Calculated properties

adsorbed Zr(CH3)2 on the Al-terminated ZrAl3(110) slab in the D0₂₃ structure | RPBE//rev-vdW-DF2 (remark: the same calculation in rev-vdW-DF2 missed its lab check) | formation energy w.r.t. Zr(s) + CH4(g) + H2(g): 0.77 eV
hydroxylated monoclinic HfO2(-111), with 2.3 terminal OH, 2.3 bridging OH and 2.3 H2O per nm², reaction O-H* + BCl3 → O-BCl2* + HCl (first ligand exchange), 1.31 nm² cell | r²SCAN+rVV10 (remark: not checked against measurements) | energy of the separated products relative to the separated reactants for the best site identified: -1.68 eV
elementary step SiHOC(CH3)(CHC(CH3)(O))* → SiH* + acac* on Sc/Si-terminated ScSi(010), axis setting c < a < b, acac: acetylacetonate | harmonic transition-state theory on optB88-vdW//rev-vdW-DF2 (remark: the same calculation in rev-vdW-DF2 missed its lab check on barriers) | log10 k_fwd (s⁻¹) at 200 °C: 9.3 | log10 k_fwd (s⁻¹) at 300 °C: 10.0 | log10 k_fwd (s⁻¹) at 400 °C: 10.5 | log10 of the site-normalized backward rate constant in s⁻¹ at unit coverages, 300 °C: 3.2
gas-phase reaction Ta(CH3O)2F3 + CH3OH → Ta(CH3O)3F2 + HF | CCSD(T)//ωB97X-D3(BJ) (remark: the same calculation in ωB97M-V missed its lab check on transition metals' reaction enthalpies) | enthalpy of reaction at 298 K: 20.7 kJ mol⁻¹
clean Ge(001)-(2×1) apart from the reaction site, reaction CH(CH3)2* → H* + C3H6(g) (β-hydride elimination; the group's β H atom goes to a surface Ge atom that is two bonds from its site) at the two atoms of one dimer (Ge-CH(CH3)2 and Ge-H), 2.56 nm² cell | HSE06-D3(BJ)//r²SCAN+rVV10 (remark: not checked against measurements) | overall reaction energy, products separated: 2.04 eV | reaction energy to the adsorbed products, before desorption: 1.15 eV | energy needed to release the adsorbed product into the gas phase: 0.90 eV
AlMe2(OiPr) adsorbed on 4H-SiC(0001), with one H on each top Si atom, coverage 1.02 per nm², intact | rev-vdW-DF2//r²SCAN+rVV10 (remark: not checked against measurements; counts from the monomer, though the vapour can be largely dimers) | adsorption energy (negative if bound): -0.46 eV
Al2O3/Ga-terminated GaAs(001), O atom (bonded to 1 Al at 1.78 Å and 2 Ga at 1.85 to 2.26 Å; 2.3 Å from the defect's centre; 0.2 Å into the amorphous Al2O3 from the interface) at a Ga dangling bond (backed by two As and one O) (charge -1; 0.2 Å into the GaAs from the interface) in a stack | PBEsol ΔSCF on HSE06 geometries (remark: atoms' shifts narrowly missed their lab check; one small model of the interface; includes a wider rearrangement of the stack) | ΔBE(O 1s) vs. the interior mean of defect-free amorphous Al2O3: -1.78 eV | initial-state O 1s CLS vs. the mean line of the defect-free a-Al2O3 interior: -0.47 eV | ΔBE(O 1s), final-state component, w.r.t. avg. BE inside defect-free a-Al2O3: -1.31 eV
(0001)-oriented β-Si3N4 with surface concentrations of 6.0 × 10¹⁴ NH2/cm² and 6.0 × 10¹⁴ NH/cm², intact adsorbed HfCp2Cl2, coverage 0.67 per nm² | r²SCAN on r²SCAN+rVV10 geometries | change in the vacuum energy level from the adsorbate-free to the adsorbate-covered surface: 0.58 eV
gas-phase dissociative electron attachment e⁻ + CoCp(C2Me2)(CO) → CoCp(C2Me2)⁻ + CO, C2Me2: 2-butyne | ωB97M-V//ωB97X-D3(BJ) (remark: not checked against measurements) | thermodynamic energy threshold E_thr at 0 K: -0.07 eV
amorphous phase of InGaZnO4 (3 K/ps quench), In atom (neighbours O at 2.08, 2.11, 2.11, 2.16, 2.23 and 2.35 Å; nearest metal In at 3.20 Å; 3.78 Å from the defect) at an O vacancy holding one H (charge 0; as H on metal; the missing O was bonded to 1 In and 2 Ga; nearest metals Ga at 1.8 Å, Ga at 2.2 Å, In at 2.4 Å, In at 3.2 Å and In at 3.7 Å) | HSE06 on r²SCAN geometries (remark: not checked against measurements; a learned potential made the glass; it may ionize in a larger cell; this method's Ga and In couplings were 30 to 70% too small in two measured radicals; the isotropic part lacks core polarization; this form is never the stable one in HSE06) | isotropic part of the ¹¹⁵In hyperfine tensor: 71.5 MHz | ¹¹⁵In HFCC (smallest-magnitude principal component): 70.3 MHz | second-strongest principal hyperfine coupling to the indium-115 nucleus: 70.4 MHz | principal value of A(¹¹⁵In) with the largest magnitude: 73.6 MHz
amorphous InGaZnO_x (In/Ga/Zn molar ratio 1/2/1), Ga atom (with a share of the trapped electrons; neighbours O at 1.94, 2.01 and 2.07 Å; nearest metal Zn at 2.46 Å; 1.85 Å from the defect) at an O vacancy holding one H (charge -1; as H on metal; the missing O was bonded to 1 In, 1 Ga and 1 Zn; nearest metals Zn at 1.7 Å, Ga at 1.9 Å, In at 2.6 Å, Ga at 3.0 Å and Ga at 3.4 Å) | r2SCAN meta-GGA (remark: a learned potential made the glass; it may ionize in a larger cell; metals trap two of the electrons, and in HSE06 such forms are almost never as stable as charge +1) | Δn_s in the atomic sphere relative to the same atom without the defect: 0.24
subsurface interstitial N under the W(110) surface, the most weakly bound atom of an adsorbed layer of 10.5 N atoms/nm² (6 per cell), with the others left on the surface, most stable site 2.15 to 4.3 Å deep | rev-vdW-DF2 | perpendicular height of nitrogen measured from the outermost atoms of the clean surface: -3.20 Å | shortest N–W distance: 1.96 Å | nearest-neighbor N–N distance between this atom and the rest of the layer: 4.59 Å | QTAIM charge of N: -1.54 e
a regular Hf-O bond near the interface of HfO2 on GaN(0001), 1.4 Å into the amorphous HfO2 from interface 1, the Ga face, (0001), of GaN against HfO2, total charge 0, reaction: among the atoms of Hf-O + H2, a step that breaks H-H and forms O-H, Hf-H and Hf-H | HISS (remark: one path at one site in one model; a more direct path may be much lower; not checked against measurements) | ΔE_TS vs. neutral site + H2(g): 2.26 eV
α-cristobalite SiO2(101) with 4.9 single silanols per nm², etch step (*O)2GeF2 + HF(g) + H2O(g) → (*O)GeF3 + *OH + H2O(g) (HF breaking the Ge-O back bond, with H2O as the proton's relay; once the site has reacted with 1 HF; Ge in place of the reacting Si atom), 1.63 nm² cell | transition-state theory on RPBE//r²SCAN+rVV10 (remark: r2SCAN+rVV10 missed its lab check on barriers; the saddle may be that of another motion; this method's largest rise lies between other states) | log₁₀ of the surface reaction rate constant k (s⁻¹) from the adsorbed state at 25 °C: -4.6 | log₁₀ of the surface reaction rate constant k (s⁻¹) from the adsorbed state at 250 °C: 2.9 | log₁₀ of the surface reaction rate constant k (s⁻¹) from the adsorbed state at 600 °C: 6.9
SnF4 surface with (001) orientation, top Sn atom (originally bonded to 6 F) carrying 2 I (the surface has 2 F fewer), 1.65 nm² cell | r²SCAN+rVV10 (remark: a state may be metastable) | Bader charge of the Sn atom: 2.27 e | Σq_Bader over the ligands: -0.41 e | outward relaxation of the Sn atom: 0.58 Å | smallest bond length linking the tin atom to the surface: 2.05 Å | number of remaining Sn–surface bonds: 3
bare Ta(110) surface, ordered monolayer of the thiol C11H25NS (R-SH → RS* + ½ H2, R = 11-aminoundecyl), 5.21 molecules per nm², 2 per cell | rev-vdW-DF2 (remark: this kind of calculation missed its lab check; such changes were mostly too negative) | work function change upon coating: -2.12 eV
(112) symmetric tilt grain boundary about the [1-10] axis in θ-CuAl2, with Ta replacing Al, 1.21 solute atoms per nm² | PBEsol + Landauer transport (remark: the same calculation in r2SCAN missed its lab check on pure metals' clean boundaries; may include another fault beside the boundary; a lower structure may exist; may not be converged) | solute contribution to the specific grain boundary resistance: 0.289 fΩ m² | area-specific resistance: 0.805 fΩ m² | electron reflection coefficient R (mean): 45.3 % | conductance per area from the Landauer formula: 0.5625 ×10¹⁵ S/m²
the gas-phase oxidative addition Ir(EtCp)(CO) + HCl → IrH(EtCp)Cl(CO) | ωB97X-D3(BJ) | Hirshfeld partial charge on Ir in the reaction product: 0.15 e
InAl3As4 [P-43m], Zn_i, an ordered alloy | DD-RSH-CAM | minimum Zn–As interatomic distance in charge state +2: 2.47 Å | minimum Zn–Al interatomic distance in charge state 0: 2.60 Å
shorted capacitor of wurtzite Al0.67Sc0.33N (0001) on Ti-ended TiN(111) and under W(110), 8 cation planes thick, ordered alloy with zigzag chains of the rarer cation, rock-salt TiN and bcc W strained to fit the film, abrupt single-domain model, polarized toward the top interface | PBEsol with a finer k-mesh on r²SCAN+rVV10 geometries (remark: the same calculation in HSE06 missed its lab check; the bottom electrode is strained by up to 5.6%) | electron injection barrier at the electrode from which the polarization points away: 0.53 eV | Schottky barrier for electrons Φ_Bn (P toward the contact): 1.22 eV | Φ_p (P pointing away from the interface): 2.36 eV | hole Schottky barrier height with polarization pointing toward the interface: 1.66 eV
near-interface Si dangling bond (two O and one Ge back-bonds) at SiO2/Ge(001), 1.1 Å into the amorphous SiO2 from interface 2 | HSE06 hybrid DFT (remark: one site in one model; one charge is only metastable; a nearby site is lower; a lower state of another sort isn't counted; this method missed its lab check) | (0/-1) charge transition level above the a-SiO2 VBM: 4.66 eV | CTL (0/-1) depth below the a-SiO2 CBM: 2.81 eV
bilayer of ZrSSe (Se-Zr-S from the bottom) on ZrSSe (S-Zr-Se from the bottom) sliding from AbC AcB to AbC BaC stacking, sites lettered from the bottom, anions in capitals | r²SCAN+rVV10 (remark: not checked against measurements) | a (constrained to the monolayer lattice constant a_ML): 3.733 Å | absolute electrostatic potential step across an isolated ZrSSe layer on this lattice: 0.072 V | change in the electrostatic potential discontinuity, top-side minus bottom-side vacuum: -142.5 mV | switchable 2D sheet polarization (half the size of the change in dipole per area normal to the plane): 0.631 pC/m | energy per unit area required to separate the layers: 16.57 meV/Å² | interlayer sliding barrier: 13.24 meV per unit cell
Ag substituted at the Ta position in non-crystalline TaB2, mean over sites | RPBE on r²SCAN geometries (remark: not checked against measurements; a learned potential made the glass; only 2 sites gave a value; sites were chosen for an easy hop of the host's atom) | solute–vacancy binding energy for an adjacent Ta vacancy (positive = attraction): 0.25 eV
rhombohedral perovskite lanthanum aluminate, interstitial K (K_i) diffusion, path: the lowest for long-range travel, charge +1 | r2SCAN meta-GGA (remark: rough, as the host's stress is far from linear; a rival form or path lies close; it may have changed its form; not checked against measurements) | lowest migration barrier over all orientations with uniaxial stress along [100] giving +1% strain: 1.290 eV
reaction Ir(C2H4)2(Cp)* → Ir(C2H4)(Cp)* + C2H4* on Ir(211) precovered with 5.5 H per nm², 1.82 nm² cell | r²SCAN+rVV10//rev-vdW-DF2 (remark: the same calculation in rev-vdW-DF2 missed its lab check on clean surfaces' barriers; an adsorbate's ring lies on the surface, and has nearly left its metal) | E_TS − E_IS, with the adsorbed reactant as initial state: 0.38 eV
aqueous cleavage of the Si-O bond of Si(OH)3-OPO(OH)2 (a cluster model of phosphosilicate glass) by two HF, 3 further explicit waters, etchant at 1 mol/L, its parts already together, associative path | ωB97M-V/C-PCM//B3LYP-D4 (remark: this method missed its lab check) | Gibbs free energy barrier at 25 °C (largest rise from the reactants or any preceding minimum): 37.2 kJ mol⁻¹ | log₁₀(k_TST/s⁻¹) per bond (25 °C, [preassociated etchant] = 1 M): 6.3
2H-WSe2 (P63/mmc) with Br on 1.56% of the Se sites (5.0×10²⁰ cm⁻³), bulk layered crystal, periodic array of neutral dopants, at the undoped r2SCAN+rVV10 lattice, no spin-orbit coupling | r²SCAN on r²SCAN+rVV10 geometries (remark: not checked against measurements) | energy of the conduction-band valley on the K→H line at 0.25 of its length relative to the CB minimum, undoped host: 0.255 eV | doping-induced change in the energy of the electron valley at 0.25 along the K→H line above the conduction band edge: 0.064 eV | energy separation of the K valence valley below the VBM in the pristine host: 0.225 eV | change on doping in the depth of the valence valley at K below the valence band edge: -0.010 eV
thermal ALD of HfN on Hf/N-terminated HfN(100) from Hf(N(CH3)2)4, then NH3, doses: 10 Pa for 2 s then 100 Pa for 10 s, with 5 s purges | a mean-field microkinetic model on r²SCAN+rVV10//rev-vdW-DF2 (worse than guessing on published processes) (remark: this model missed its lab check; the model lacks some of a nitride's states, so a lack of growth may be false; growth from the precursor alone may be false; the model has no sink for the precursor's carbon, so any that stays limits growth; saturation is unsure, as dense layers rebuild the surface; unlimited, CVD-like growth from an endless supply of gas, off the film's composition, with solid C favoured) | net number of Hf atoms deposited per unit area per cycle at 400 °C: 2.2 atoms/nm² | net number of N atoms deposited per unit area per cycle at 400 °C: 2.9 atoms/nm²
SiO2/Al0.25Ga0.75N structure with polar interfaces, N atom (bonded to 1 Al at 1.80 Å and 3 Ga at 1.90 to 1.96 Å; 1.9 Å from the defect's centre; 1.6 Å into the Al0.25Ga0.75N from the interface at the metal face (0001) of Al0.25Ga0.75N) at a Ga dangling bond (backed by three N) (charge +1; 0.7 Å into the Al0.25Ga0.75N from the interface at the metal face (0001) of Al0.25Ga0.75N) in a stack | r²SCAN ΔSCF on HSE06 geometries (remark: atoms' shifts narrowly missed their lab check; one small model of the interface) | N 1s binding energy shift with respect to the same atom without the defect: 0.51 eV
RhAl-on-RhAl(110) thermal ALD (Al/Rh-terminated starting surface, Rh(CH2CHCH2)3 pulse then Al(C2H5)3 pulse), doses: 10 Pa for 2 s then 100 Pa for 10 s, with 5 s purges | a mean-field microkinetic model on optB88-vdW//rev-vdW-DF2 (worse than guessing on published processes) (remark: this model missed its lab check; the model has no sink for the precursor's carbon, so any that stays limits growth; no growth of RhAl, with solid C favoured; that may be false, as this functional puts deposition too far uphill) | net number of Al atoms deposited per unit area per cycle at 300 °C: 0.0092 atoms/nm² | net number of Rh atoms deposited per unit area per cycle at 300 °C: 0.00 atoms/nm²
amorphous indium zinc oxide with an atomic In:Zn ratio of 1:1, O atom (bonded to 3 In and 1 Zn at 2.10 to 2.24 Å), defect-free, quenched sample 6 | r²SCAN with semicore states (remark: such values missed their lab check; a learned potential made the glass) | ¹⁷O quadrupole coupling C_Q (eQV_zz/h): 2.66 MHz
a single Pd adatom at an A step (with a square microfacet) of Cu(111) | r²SCAN+rVV10 | nearest-neighbour distance to Cu at the foot of the step: 2.49 Å | Bader atomic charge at the step foot: -0.27 e | absolute Hirshfeld spin moment at the foot of the step: 0.00 μ_B